Computed values

compound, symmetry, method, result, expt.
Ac3Ir, #164, isotropic Eliashberg theory in PBEsol, isotropic Eliashberg Tc 0.9 K, -
strontium tungstate, #180, r2SCAN meta-GGA, D_calc 4.55 g/cc; cohesive energy per atom 6.30 eV per atom, "SrWO4 (scheelite, I41/a): density = 6.35 g/cm³ (calculated from X-ray cell)"
ilmenite lithium niobate, -, r2SCAN meta-GGA, ε(0) 21.6, "LiNbO3 (R3c): static permittivity = 28 (single crystal, 298 K, component along modulating field)"
KNbN2, #33, HSE06 hybrid DFT, total magnetic moment per atom 0.00 μB/atom, -